ωB97M-V/SMD//B3LYP-D4 gives the second transition state in the aqueous cleavage of the Ge-Ge bond of Ge(GeH3)2(OH)-GeH3 (a cluster model of germanium) by water (helped by H3PO4) (3 further explicit waters, etchant at 1 mol/L, direct path with no adduct; at this point: 3 H transfers) an intrinsic atomic orbital charge on the central Ge of 0.88 e and an intrinsic atomic orbital charge on the leaving Ge of -0.38 e.